Ti2Nb2RuAl7 [Imm2] | TASK | density of states within about 0.4 eV of the Fermi energy: 0.480 states/eV per atom
NbCoSn [P-62m] | OFR2 | density of states within about 0.2 eV of the Fermi energy: 0.838 states/eV per atom
SrNi3O4 [Cmmm], at the lattice parameters of SrCu3O4 | r2SCAN+rVV10 | density of states within about 0.2 eV of the Fermi energy: 0.464 states/eV per atom | spin polarisation in the vicinity of the Fermi level: -98.76 % | maximum spin magnetic moment on a single atom: 1.221 Bohr magnetons
CuFeBr2I2 [P1] | r2SCAN+rVV10 | volume per atom: 31.2 Å³/atom